We ran LDA on In4Al2Ga2S3Se5 (Pm) and found that its E_f is -0.64 eV per atom.